First-principles data

* AlNaPH in P63mc, no. 186, 10 GPa: r²SCAN static dielectric constant ε0 8.0
* bismuth tetratitanate in C2/m, no. 12, (001) in-plane biaxial strain of -2%: PBEsol wavenumber of the lowest-lying optical phonon at the Brillouin zone centre (negative if imaginary) 12.73 cm⁻¹